DFT results

Calculations on the reaction Si-H + H2O → Si-OH + H2 of one molecule with one Si-H bond in hydrogenated amorphous silicon carbide (SiC:H) with 42% H (modelled as Si40C44H60) (at one 1.49 Å bond picked for a low transition state, with the attacked Si bonded to H at 1.49, C at 1.86, C at 1.90 and C at 1.92 Å, and the leaving H to 1 Si) with rev-vdW-DF2 on r²SCAN+rVV10 geometries (remark: the same calculation in r2SCAN+rVV10 missed its lab check on reaction energies; the glass is a bond-switching model) yield a reaction energy (from the free gas and the empty glass, with the by-product removed to the gas, negative if favourable) of -0.91 eV.
Calculations on one Mo atom on free-standing monolayer 1T-TiS2 with two S vacancies, one in each face and as close as they can be (at the transition state for passing through) with r²SCAN+rVV10 yield a distance from the sheet's mid-plane of 0.74 Å, a Bader charge of Mo of 0.61 e, a Hirshfeld moment of Mo of 1.84 μB, a net spin moment of 4 μB, a shortest Mo-S distance of 2.46 Å and a shortest Mo-Ti distance of 2.51 Å.
Calculations on the third transition state of HF-aided water attack on the silicon nitride model cluster Si(NH2)2(OH)-NHSiH3 in aqueous solution (Si–N cleavage pathway) (3 further explicit waters, etchant at 1 mol/L, associative path; at this point: 2 H transfers) with B3LYP-D4/C-PCM yield a Si-N distance (bond to the leaving group) of 1.824 Å and a magnitude of the imaginary frequency of 916 cm-1.
With r²SCAN + harmonic transition-state theory, we obtain for an O vacancy near the interface of HfO2 on Si(001) (0.3 Å into the amorphous HfO2 from interface 1, the upper (001) face of Si against HfO2, total charge +1, reaction: H in the O vacancy → the vacancy + H on a nearby anion) (remark: one path at one site in one model; only H's modes are counted; no tunnelling; not checked against measurements) a kinetic isotope effect on the forward rate, hydrogen over deuterium (at 125 °C) of 2.3, a kinetic isotope effect on the forward rate, hydrogen over deuterium (at 400 °C) of 1.8, a kinetic isotope effect on the reverse rate, hydrogen over deuterium (at 125 °C) of 5.2 and a kinetic isotope effect on the reverse rate, hydrogen over deuterium (at 400 °C) of 2.8.
With RPBE//rev-vdW-DF2, we obtain for the dissociation of adsorbed CHNH into adsorbed CNH and H on Ni(111) an activation barrier from the adsorbed reactant of 0.63 eV.
Calculations on a surface Al atom (bonded to 6 Ru and 3 Al, and to O of the adsorbate; 0.1 Å above the adsorbate-free surface's top heavy atom) beside reacted Si(OEt)4 (split into C6H15O3Si (on Al and Ru) and C2H5O (on Al and Ru)) on bare RuAl(110) (coverage 1.00 per nm²) with r²SCAN ΔSCF on r²SCAN+rVV10 geometries (remark: its lab check passed, but had no case like this; its calibration, in a metal, may not carry over; other products may be lower) yield a core-level Al 2p3/2 binding energy (from the Fermi level, calibrated to one measured line) of 72.17 eV.
Calculations on C on N's site in wurtzite AlN (space group P63mc) (charge +1, spin 1, about C1 symmetry, nucleus: Al with 3 N at 1.84 to 1.87 Å and 1 C at 2.06 Å, 2.06 Å from the atom with the most spin) with HSE06 yield a quadrupole coupling eQVzz/h of ²⁷Al of 11.8 MHz, a field-gradient asymmetry η of 0.34, a net spin on the atom (in its Voronoi cell) of 0.061 electrons, a net s spin on the atom (in its PAW sphere) of -0.001 electrons, a net p spin on the atom (in its PAW sphere) of 0.025 electrons and a net d spin on the atom (in its PAW sphere) of 0.017 electrons.
Calculations on F_{i} in zinc-blende SiGe (an ordered alloy, charge -1, atom: Si with 1 F at 1.85 Å and 4 Ge at 2.41 to 2.52 Å, 1.8 Å from the defect) with r2SCAN yield a Bader charge of Si (ground state) of 0.91 e and a change in the Bader charge of Si (from the perfect crystal) of 0.56 e.
With HISS, we obtain for F on O's site in amorphous InGaZnO4 (at an O site originally bonded to In at 2.06 Å, Zn at 2.16 Å, In at 2.21 Å, In at 2.24 Å, Fermi level at the conduction band minimum, against ½F2 and ½O2) (remark: a learned potential made the glass; not checked against measurements; one site in one model; includes a lasting rearrangement of the glass) a formation energy (charge -1) of 1.55 eV.
Calculations on the {100}-microfaceted close-packed step (A step) on the (111) surface of NiSi2 (nickel disilicide) (fluorite structure, unreconstructed, terrace ending in a whole Si-Ni-Si layer, one layer high, from the vicinal (335) surface with terraces 12.1 Å wide, second lowest-energy edge termination in PBEsol at midway chemical potentials, whose least coordinated atom is Si with 5 neighbours, with 1 more Si atom per period than the crystal and its terraces would have) with PBEsol yield a lowering of the step energy by relaxation (per period) of 162 meV, a number of missing neighbours per period (within 2.80 Å, beyond the terraces') of 2.67, a step period of 3.81 Å and a step height of 3.11 Å.
Calculations on a surface Ru atom (bonded to 9 Ru, and to F of the adsorbate; level with the adsorbate-free surface's top heavy atom; one of 3 alike) beside adsorbed atomic F on bare Ru(0001) surface (coverage 0.99 per nm²) with r²SCAN on r²SCAN+rVV10 geometries yield a Bader charge of Ru (ground state) of 0.12 e and a Bader charge of Ru (with the core hole, counting its charge) of -0.15 e.
Calculations on tetrakis(dimethylamido)hafnium adsorbed on a full inhibitor layer of methoxytrimethylsilane (bound by SiMe3(OMe) + H* → SiC3H9* + CH4O; 2.5 per nm²) on a-HfO2 slab with 6.7 surface OH per nm² (1.19 nm² cell) with optB88-vdW//r²SCAN+rVV10 (remark: not checked against measurements; one patch of a glass that a learned potential made) yield a molecular adsorption energy (negative if bound) of -1.17 eV.